DFT results

[r2SCAN+rVV10] pristine p(2×2)-reconstructed Ge(100) with buckled dimers, N atom (in C2H6N; bonded to 2 C, and to Ge of the surface) of reacted Ta(NMe2)5 (split into C8H24N4Ta (on Ge) and C2H6N (on Ge)), surface coverage 0.78 nm⁻² (remark: other products may be lower): r(N-C) = 1.45 Å, nitrogen–germanium bond distance to the surface = 1.89 Å, z − z(top heavy atom of the adsorbate-free surface) = 1.4 Å
[r²SCAN] amorphous gallium zinc oxide with an atomic Ga:Zn ratio of 1:2, Zn atom (with a share of the trapped electrons; neighbours O at 2.01, 2.14 and 2.19 Å; nearest metal Zn at 2.46 Å; 1.97 Å from the defect) at an O vacancy (charge 0; the missing O was bonded to 4 Zn; nearest metals Zn at 1.7 Å, Zn at 1.8 Å, Zn at 2.0 Å, Zn at 3.1 Å and Zn at 3.3 Å) (remark: such values missed their lab check; a learned potential made the glass): C_Q(⁶⁷Zn) = 30.6 MHz, electric field gradient asymmetry parameter = 0.66
[DD-r2SCAN] hafnium zirconium oxide HfZrO4 (#7), Ta_Hf defect, spin-polarized, total moment 1 μB at charge state 0 and 2 μB at charge state -1: E(0/-1) - E_VBM = 5.42 eV, E_CBM - E(0/-1) = 0.92 eV
[r2SCAN+rVV10//rev-vdW-DF2] the reaction Ru(acac)2(CO)2* → Ru(CH3C(O)CHC(CH2)O)(acac)(CO)2* + H* on Ru(0001) precovered with 5.0 CH3 per nm², 1.59 nm² cell, acac: acetylacetonate (remark: the same calculation in rev-vdW-DF2 missed its lab check on clean surfaces' barriers; any barrier to entering the layer is left out): TS energy vs. gas-phase reactant = -2.01 eV
[rev-vdW-DF2] Al(CH3)* on Al/Ni-terminated NiAl(110) with 5.3 Al(CH3)/nm² preadsorbed, supercell area of 0.94 nm²: net charge of the adsorbed species by Bader analysis = 0.89 e, ΔWF on adsorption = -0.01 eV, ω_max of the adsorbate (harmonic) = 3014 cm⁻¹
[DD-PBE0 on HSE06 geometries] rutile TiO2 (#136), Ru_Ti defect, charge +1, spin 3/2, about D2h symmetry, nucleus: O with 3 Ti at 1.94 to 1.99 Å, 4.57 Å from the atom with the most spin, mean of 8 alike (remark: the sign means little, as η is near 1): ¹⁷O quadrupole coupling constant = 1.30 MHz
[r²SCAN] cubic Sc2O3 (#206), Ta_i defect (remark: the spin is unsure; a lower state may be missing): number of unpaired electrons in the -1 charge state = 0.0, Ta local moment for q = +4 (PAW sphere) = 0.45 Bohr magnetons, Ta local moment for q = +3 (PAW sphere) = 0.97 Bohr magnetons, Ta local moment for q = +2 (PAW sphere) = 1.46 Bohr magnetons, Ta local moment for q = 0 (PAW sphere) = 0.46 Bohr magnetons
[HSE06 on r2SCAN+rVV10 geometries] Ca/W co-substituted Pca2₁ Hf0.5Zr0.5O2 (Ca on 3.12% of cation sites, W on 3.12% of cation sites), stress-free, single Hf15Zr15CaWO64 special quasirandom structure, lowest-barrier path found without constraints for polarization reversal in 32 formula units (remark: not checked against measurements): transition-state energy for polarization switching, relative to the initial polar state = 33.1 meV per formula unit
[HSE06 (partly with r2SCAN force constants) + T-matrix and Boltzmann transport] zinc indium gallium oxide ZnInGaO4 (#160), Li_Zn defect, ordered model, q = -1, n_def = 1×10²⁰ cm⁻³, T = 300 K, BTE-RTA without phonon-carrier scattering (remark: the same calculation in r2SCAN missed its lab check on dopants that give free carriers; the defect's scattering is probably a little low; the real, disordered material conducts heat much less well): MFP below which phonons contribute 50% of the lattice thermal conductivity = 180 nm
[r2SCAN+rVV10] vitreous GeSe, one He atom, single-cell bottleneck, center-to-nearest-atom distance 2.5 Å in the pristine glass, closest approach 2.78 Å between He and Se, evaluated at the transition state (remark: a learned potential made the glass): highest harmonic normal-mode frequency of the gas species with the glass network fixed = 380 cm⁻¹, rigid-host harmonic frequency ω of guest mode 2 (in descending order of frequency) = 190 cm⁻¹
[rev-vdW-DF2] solid C18H45B3N6 (SMILES CC(C)N(B1NB(N(C(C)C)C(C)C)NB(N(C(C)C)C(C)C)N1)C(C)C), molecular crystal, monoclinic Cc, primitive cell with 2 formula units: mean B-N bond length = 1.445 Å, shortest non-bonded B...H distance between molecules = 2.73 Å, shortest intermolecular hydrogen–hydrogen contact distance = 2.06 Å, shortest non-bonded C...H distance between molecules = 2.77 Å
[RPBE on r2SCAN geometries] Ti2AlN (P63/mmc), Ir migration by the vacancy mechanism, on Al's site, paired with a vacancy of Al (remark: not checked against measurements; activation energies built on it missed their lab check): migration energy in the (001) plane = 0.82 eV, highest saddle-point energy for solute jumps, relative to the most stable solute–vacancy pair = 0.81 eV
[RPBE//rev-vdW-DF2] atomic Cl adsorbed on Si-terminated CoSi2(111) precovered with 0.7 iPr-dad per nm², 1.49 nm² cell, iPr-dad: 1,4-diisopropyl-1,4-diazabutadiene (remark: the same calculation in rev-vdW-DF2 missed its lab check on clean surfaces): Ead (negative = bound) = -2.87 eV
[HSE] Si₂N dangling-bond center near the Si(001)–Si3N4 interface after H addition, 3.3 Å from interface 2 on the amorphous Si3N4 side (remark: one site in one model; a lower structure may be missing; not checked against measurements): H dissociation energy to an interstitial site 4.3 Å into a-Si3N4, EF at the Si VBM (positive if bound) = 1.78 eV, H passivation (binding) energy vs. interstitial H at 4.3 Å depth in amorphous Si3N4, EF − EV = Eg/2 in Si, positive if bound = 1.78 eV, E_bind(H) referenced to H interstitial 4.3 Å deep in a-Si3N4, EF = EC of Si, positive for binding = 1.62 eV
[DD-r2SCAN] 4H-SiC, Si_C-H_i pair, hexagonal C site, spin moment 0 μB in charge state +1 and 1 μB in charge state 0, metastable in charge state +1 (remark: one charge is never the lowest (negative U); one vibration describes it poorly; such barriers missed their lab check, and real ones can be far lower): hole capture barrier Eb (classical, CCD, initial charge state q = 0) = 1.50 eV
[r2SCAN+rVV10 + harmonic transition-state theory on rescaled r2SCAN geometries and vibrations] titanium silicide Ti5Si3 (#193), argon interstitial migration, direction of minimum diffusivity, lying in the (001) plane (remark: not checked against measurements; one saddle of the network is mostly a move of host atoms, with an assumed prefactor): log10 of the diffusion coefficient in m²/s at 100 °C = -87.7, log10 of the diffusion coefficient in m²/s at 400 °C = -51.0, log10 of the diffusion coefficient in m²/s at 800 °C = -34.0, activation energy for diffusion from the Arrhenius slope at 400 °C = 6.09 eV, log₁₀[D₀/(m² s⁻¹)] at 400 °C = -5.4
[RPBE] Co (P63/mmc), interstitial He, ferromagnetic, another low site, He next to 4 Co, 1.39 Å from the nearest ideal Co site: Bader charge on He = -0.13 e, Bader atomic volume of helium = 3.6 Å3, magnetic moment on the He atom = 0.02 Bohr magnetons, total magnetic moment difference M_defect − M_perfect = -0.2 Bohr magnetons
[r²SCAN] bixbyite In2O3, F_O-V_In pair, In site in a shell of 6 O, mean radius 2.19 Å, charge states +1 and 0 with net moments of 1 μB and 0 μB respectively (remark: one charge is never the lowest (negative U); a lower electronic state was found; such barriers missed their lab check, and real ones can be far lower): classical electron-capture energy barrier from the crossing of the configuration-coordinate curves, initial charge +1 = 0.09 eV, Marcus-theory energy barrier to electron capture, initial charge +1 = 0.05 eV
[r2SCAN+rVV10] a shorted capacitor of tetragonal (P4mm) PbZr0.5Ti0.5O3 (001) between Rh(001) electrodes, 17 cation planes thick, ending in PbO, ordered alloy, fcc Rh strained to fit the film, single domain, at the interface that the polarization points away from (remark: not checked against measurements; the electrode is strained by up to 6.0%; an interface reacted): d(outermost film cations–first electrode plane) = 2.65 Å, electrode rumpling (first atomic layer) = 0.52 Å, total Bader charge in the interface-side half of the electrode slab = 2.02 e/nm², mean O Bader charge (outermost O sites of the film) = -1.06 e, height of the film's outermost O atom relative to its last cation plane = 1.51 Å
[rev-vdW-DF2] a 4-atom Mg cluster on α-cristobalite SiO2(101) with 2.4 OSiMe3 and 2.4 OH per nm², unreacted with the surface (remark: the same calculation in r2SCAN+rVV10 missed its lab check; the flat form isn't level): relative energy of the upright or heaped isomer with respect to the flat-lying isomer = -0.45 eV
[r2SCAN+rVV10] Sn adatom on bare RuAl(110) (remark: this method missed its lab check on barriers; the program warned about an electronic state; the slab's magnetism may be an artefact): hopping diffusion barrier E_hop along the lowest-barrier direction = 0.784 eV
[r²SCAN] amorphous indium zinc oxide with an atomic In:Zn ratio of 2:1, In atom (bonded to 5 O; 3.67 Å from the defect) at an O vacancy with one H 2.7 Å away (charge -1; as H on metal; the missing O was bonded to 3 In and 1 Zn; the metals nearest to the vacant site are In at 1.5 Å, In at 2.1 Å, Zn at 2.2 Å, In at 2.4 Å and In at 3.7 Å) (remark: not checked against measurements; a learned potential made the glass; it may ionize in a larger cell; metals trap two of the electrons, and in HSE06 such forms are almost never as stable as charge +1; without the cell's charged background, about 0.2 eV higher per unit of positive charge; with the core hole its sign may differ): initial-state indium 1s core-electron binding energy minus its mean value in the film without defects = -0.18 eV, defect-induced initial-state shift in the In 1s binding energy of the same atom = 0.03 eV
[ωB97M-V//ωB97X-D3(BJ)] gas-phase dissociative ionization e⁻ + Cu(nacnac)(N2) → Cu(nacnac) + N2⁺ + 2 e⁻, nacnac: N,N'-dimethyl-2,4-pentanediiminato (remark: not checked against measurements): thermochemical reaction threshold ΔE(0 K) = 16.40 eV
[optB88-vdW//rev-vdW-DF2] *MoOCl4 → *MoOCl3 + *Cl on Mo(321) predosed with boron to 16.2 atoms nm⁻², supercell area of 1.11 nm² (remark: the same calculation in rev-vdW-DF2 missed its lab check on clean surfaces' barriers; the search may have missed a lower arrangement of the layer): TS energy vs. gas-phase reactant = -3.85 eV, transition-state destabilisation relative to the clean surface, both energies referenced to the gas (positive = less stable) = 2.86 eV
[RPBE] TaN (WC-type), defect-free bulk, normal tension on (0001) at 0 K, lateral lattice clamped, no shear, smallest repeating cell (slip-free) (remark: not checked against measurements): ideal tensile strength σ_max (peak normal stress) = 100.7 GPa
[LAK on r2SCAN geometries] amorphous-phase Ga2O3, O atom (bonded to 4 Ga at 1.91 to 2.28 Å), defect-free quenched configuration #6 (remark: such values missed their lab check; a learned potential made the glass): ¹⁷O quadrupolar coupling constant C_Q = 3.65 MHz
[HSE06 on r2SCAN geometries] amorphous indium zinc oxide with an atomic In:Zn ratio of 1:3, Zn atom (bonded to 4 O; 3.49 Å from the defect) at an O vacancy with one H 3.5 Å away (charge -1; as H on metal; the missing O was bonded to 1 In and 3 Zn; the metals nearest to the vacant site are Zn at 1.5 Å, Zn at 2.0 Å, Zn at 2.1 Å, In at 2.1 Å and In at 3.5 Å) (remark: such values missed their lab check; a learned potential made the glass; it may ionize in a larger cell; metals trap two of the electrons, and in HSE06 such forms are almost never as stable as charge +1): C_Q(⁶⁷Zn) = 20.9 MHz
[LAK on r2SCAN geometries] amorphous gallium zinc oxide with an atomic Ga:Zn ratio of 2:1, O atom (bonded to 2 Ga and 2 Zn; 2.73 Å from the defect) at an O vacancy (charge +2; the missing O was bonded to 3 Ga; nearest metals Ga at 2.7 Å, Ga at 2.7 Å, Ga at 3.3 Å, Zn at 3.3 Å and Ga at 3.3 Å) (remark: such values missed their lab check; a learned potential made the glass): ¹⁷O quadrupolar coupling constant C_Q = -4.45 MHz
[HSE06 on r2SCAN+rVV10 geometries] vacancy-compensated Ba-doped Pca2₁ HfO2, Ba on 6.25% of cation sites and vacancies on 3.12% of O sites, Hf30Ba2O62 SQS (one configuration), (001) film strained biaxially by 0%, collective polarization reversal, anions crossing the cation planes, Pbcm-mediated (remark: not checked against measurements): transition-state energy for polarization switching, relative to the initial polar state = 160.8 meV per formula unit
[PBEsol on r2SCAN+rVV10 geometries] free-standing ZrO2 slab (parent phase: tetragonal P42/nmc, orientation: (101), cation layers: 6), indexed on a 3.6 × 3.6 × 5.2 Å cell, with 2 H2O taken up on each face, doped with 2 N for O and 1 O vacancy per 45 Å² cell, dopants in the middle layers (remark: not checked against measurements; sensitive to the arrangement of H): doping-induced change in vacuum-level offset (absolute value) = 0.14 eV
[HSE] aluminum nitride AlN, Tc_Al defect, charge state -2, S = 2, approximately Cs symmetry: total spin-up minus spin-down population of the Al atoms = 0.39 electrons, total spin-up minus spin-down population of the N atoms = 0.68 electrons, total spin-up minus spin-down population of the Tc atoms = 2.93 electrons
[B3LYP-D4/C-PCM] the first transition state in the aqueous cleavage of the Si-O bond of SiF3-OSiH3 (a cluster model of SiO2) by F⁻, no further explicit waters, etchant at 1 mol/L, associative path; at this point: Si-F forms (remark: the vibrations don't confirm a saddle): r(Si–O_leaving) = 1.582 Å, imaginary frequency magnitude = 29 cm⁻¹, Si···F distance for the bond being formed = 3.246 Å, angle of the bond being formed to the leaving-group bond = 179 °